Task: estimate the r2SCAN with semicore states result for an O atom (bonded to 1 In and 2 Ga at 1.81 to 2.22 Å) in amorphous In-Ga-Zn oxide (In:Ga:Zn = 1:4:1) (defect-free, quenched sample 2) (remark: such values missed their lab check; a learned potential made the glass).
Answer: quadrupole coupling C_Q of ¹⁷O 4.56 MHz

Q: What does ωB97X-D3(BJ) give for gaseous SiH(NEt2)⁺ (doublet, cation of: (diethylamido)hydridosilicon)?
A: The Si-H distance (center to ligand) is 1.495 Å, the Si-N distance is 1.642 Å and the H-Si-N angle is 115 degrees.

Task: estimate the PBEsol ΔSCF on r2SCAN+rVV10 geometries result for a surface Ru atom (bonded to 6 Al and 4 Ru, and to 2 C of the adsorbate; 0.2 Å above the adsorbate-free surface's top heavy atom) beside reacted tricarbonyl(2,3-dimethylbutadiene)ruthenium (split into C8H10O2Ru (on Al and Ru) and CO (on Ru)) on clean RuAl(110) (surface coverage 1.00 nm⁻²) (remark: its lab check passed, but had no case like this; other products may be lower).
Answer: core-level Ru 3d5/2 binding-energy shift (relative to the substrate's own line) 0.67 eV

Task: estimate the HSE06 ΔSCF on HSE06+D3(BJ) geometries result for a W atom (bonded to 5 Se at 2.49 to 2.53 Å and 2 W at 3.09 to 3.11 Å; 2.5 Å from the defect's centre; 3.1 Å into the monolayer WSe2 from the interface) at a Se vacancy (charge 0; 1.6 Å into the monolayer WSe2 from the interface) in a stack of single-layer WSe$_2$ with an amorphous HfO$_2$ overlayer (remark: atoms' shifts narrowly missed their lab check; one small model of the interface).
Answer: core-level W 4f binding-energy shift (relative to the mean line inside the monolayer WSe2 without the defect) 0.10 eV

Q: What does r²SCAN give for Al_Ni–V_Ni defect complex in Al$_3$Ni$_5$ (Cmmm) (cell chosen so that a < b) (remark: this method missed its lab check on diffusion in compounds)?
A: The migration barrier (along c) is 2.02 eV, the activation energy of diffusion, formation plus migration (along c, stoichiometric crystal at 300 °C) is 3.46 eV and the migration barrier counted from the lowest metastable state on its path (along c) is 1.96 eV.

Q: What does PBEsol at r2SCAN's lattice give for C on Si's site next to P on Si's site in 4H-SiC (P63mc) (4H polytype, charge +1, C1 symmetry, local vibrational mode: the 2nd highest of 7, mostly of atoms other than the defect's C and P, in a phonon gap) (remark: its lab check passed, but had no case like this)?
A: The harmonic wavenumber is 707 cm-1.

Q: What does RPBE//r2SCAN+rVV10 give for the reaction O-SiH2(NEt2)* → O-SiH3* + EtN=CHMe (β-hydride elimination; following O-H* + SiH2(NEt2)2 → O-SiH2(NEt2)* + HNEt2; the grafted Si is bonded to one O of the surface) on silanol-terminated SiO$_2$(101) in the α-cristobalite structure, α$_{OH}$ = 4.9 OH/nm² (single silanols only) (1.63 nm² simulation cell) (remark: not checked against measurements; a lower path may exist)?
A: The activation barrier is 2.61 eV and the reverse barrier (from the adsorbed products) is 1.65 eV.

Task: estimate the HSE result for interstitial O in amorphous In-Zn oxide (In:Zn = 1:5) (mean over sites) (remark: a learned potential made the glass; not checked against measurements, and a related check on crystals missed).
Answer: transition level above valence band (0/-2) 1.31 eV

Q: What does r2SCAN-D4/SMD//B3LYP-D4 with no outer waters give for the aqueous conversion of [Ti(C2H5O2)(OH)3] (distorted trigonal bipyramidal, singlet, ligand bound by 1 alcohol O and 1 alcohol OH, protonated at coordinated alcohol O) to [Ti(C2H5O2)(OH)3(H2O)] (octahedral, singlet, ligand bound by 1 alcohol O and 1 alcohol OH, protonated at coordinated alcohol O) (balanced by liquid water; ligand, in any protonation state: ethylene glycol) (remark: not checked against measurements)?
A: The standard Gibbs energy change at 25 °C is 13.1 kJ/mol.

Task: estimate the dielectric-dependent range-separated hybrid r2SCAN result for substitutional C on the S site in freestanding 1T-HfS$_2$ monolayer.
Answer: highest stable charge 2 e and lowest stable charge -2 e

Q: What does transition-state theory on r2SCAN+rVV10 give for MoO2Br2 adsorbed on model native oxide of W: a-WO$_3$, 4.1 OH nm⁻² (1.46 nm² periodic slab model) (remark: not checked against measurements; one patch of a glass that a learned potential made)?
A: The Arrhenius activation energy of molecular desorption (250 °C) is 0.67 eV, the log10 of the prefactor of molecular desorption in s⁻¹ (250 °C) is 17.3, the log10 of the rate constant of molecular desorption in s⁻¹ (150 °C) is 9.2, the log10 of the rate constant of molecular desorption in s⁻¹ (250 °C) is 10.8, the log10 of the rate constant of molecular desorption in s⁻¹ (350 °C) is 11.8 and the log10 of the rate constant of molecular desorption in s⁻¹ (450 °C) is 12.5.

Task: estimate the PBEsol on rescaled r2SCAN geometries result for a self-supporting film (orientation (110), thickness 0.42 nm) of TiAl (titanium aluminide) (P4/mmm) (slab of 3 atomic layers with two Al-terminated surfaces, Miller indices based on the 4-atom cell) (remark: this method missed its lab check on elements' work functions).
Answer: work function 4.39 eV

Task: estimate the HSE06 on r2SCAN+rVV10 geometries result for layered hexagonal Ga$_{0.75}$Sc$_{0.25}$N doped with 4.17 cat% Y, held flat (σ = 0, single SQS configuration, Ga$_{34}$Sc$_{12}$Y$_2$N$_{48}$) (remark: not checked against measurements).
Answer: highest filled level relative to the wurtzite phase's (aligned at the anions) 0.84 eV and lowest empty level relative to the wurtzite phase's (aligned at the anions) -0.13 eV

Task: estimate the PBE0-D3(BJ)//ωB97X-D3(BJ) result for the reaction AlOCl(g) + e⁻ → AlO(g) + Cl⁻(g) (remark: not checked against measurements).
Answer: thermochemical threshold energy at 0 K 0.74 eV

Task: estimate the PBE0-D3(BJ)//ωB97X-D3(BJ) result for gaseous MoH(CO)2 (name: dicarbonylhydridomolybdenum) (remark: not checked against measurements; a ground state's spin is unsure).
Answer: adiabatic ionization energy 7.51 eV, adiabatic electron affinity 1.62 eV and anion vertical detachment energy 2.63 eV

Task: estimate the r2SCAN-D4/SMD//B3LYP-D4 result for the aqueous cleavage of the Si-N bond of Si(NH2)2(OH)-NH2 (a cluster model of silicon nitride) by F⁻ (3 further explicit waters, etchant at 1 mol/L, associative path) (remark: this method missed its lab check; the change with temperature is unreliable; ωB97M-V's Si-N barriers are far below those from measured etch rates).
Answer: log10 of the Eyring rate per bond in s⁻¹ (80 °C, 1 mol/L of etchant) 3.2

Task: estimate the harmonic transition-state theory on rev-vdW-DF2 result for Al(CH$_3$)$_2$Cl* → Al(CH$_3$)Cl* + CH$_3$* on Ni(111) (remark: this method missed its lab check on barriers; a bond is so stretched that an adsorbate may be little more than its pieces; a pose with a barely broken bond is lower; it probably has a faster way to split).
Answer: log10 of the forward rate constant in s⁻¹ (200 °C) 12.5, log10 of the forward rate constant in s⁻¹ (300 °C) 12.5 and log10 of the forward rate constant in s⁻¹ (400 °C) 12.4

Task: estimate the r²SCAN result for an O atom (bonded to 2 In, 1 Ga and 1 Zn; 3.77 Å from the defect) at an O vacancy (charge 0; the missing O was bonded to 1 In and 2 Ga; nearest metals Ga at 1.2 Å, In at 1.9 Å, Ga at 2.1 Å, Ga at 3.3 Å and Zn at 3.4 Å) in amorphous phase of In-Ga-Zn-O with 2:1:2 cation stoichiometry (remark: such values missed their lab check; a learned potential made the glass; it may ionize in a larger cell).
Answer: quadrupole coupling C_Q of ¹⁷O 3.54 MHz and field-gradient asymmetry η 0.34

Task: estimate the RPBE result for F at the Σ3 (111)[1-10] symmetric tilt grain boundary in fcc Rh (one solute atom per 0.75 nm²) (remark: the same calculation in r2SCAN missed its lab check).
Answer: segregation energy from a substitutional site in bulk Rh (negative if bound) (most stable site) -0.16 eV

Q: What does RPBE-D3//r2SCAN+rVV10 give for ZrCl$_4$ on the 2×1 reconstructed Ge(100) surface terminated by one H per dimer atom (molecular adsorption, coverage 0.78 nm⁻²) (remark: not checked against measurements)?
A: The adsorption energy (negative if bound) is -0.56 eV.

Task: estimate the rev-vdW-DF2 result for inward diffusion of H at the Al/Sc-terminated Al3Sc(111) surface (the most weakly bound atom of an adsorbed layer of 10.3 H atoms/nm² (9 per cell), with the others left on the surface, from its most stable site up to 2.15 Å deep to that 2.15 to 4.3 Å deep) (remark: not checked against measurements).
Answer: overall barrier (without zero-point energy) 0.55 eV, zero-point correction to the barrier -0.06 eV and rate prefactor (300 °C) 1.1e+13 s⁻¹

Q: What does r2SCAN+rVV10//rev-vdW-DF2 give for the reaction CH3NH* → CH3* + NH* on Al/Ni-terminated NiAl(110) (remark: not checked against measurements)?
A: The reaction energy (each species adsorbed separately) is -0.22 eV.

Q: What does r2SCAN+SOC + Boltzmann transport with a constant mean free path give for Au2PbP2 (Cmcm) (r2SCAN structure, axes a < c < b) (remark: the same calculation in r2SCAN missed its lab check)?
A: The ordinary weak-field Hall coefficient at 295 K (negative if electron-like) (field along a) is 3.34 ×10⁻¹⁰ m³/C, the ordinary weak-field Hall coefficient at 295 K (negative if electron-like) (field along b) is -0.631 ×10⁻¹⁰ m³/C, the ordinary weak-field Hall coefficient at 295 K (negative if electron-like) (field along c) is 0.395 ×10⁻¹⁰ m³/C and the ordinary weak-field Hall coefficient at 295 K (negative if electron-like) (averaged over directions) is 1.03 ×10⁻¹⁰ m³/C.

Q: What does r2SCAN on r2SCAN+rVV10 geometries give for a free-standing ZrO$_2$ slab (parent phase: monoclinic P21/c, orientation: (100), cation layers: 6) (after adsorption of 2 HF per 28 Å² on each of the two surfaces) (remark: not checked against measurements; sensitive to the arrangement of H)?
A: The magnitude of the difference between its faces' vacuum levels is 0.00 eV.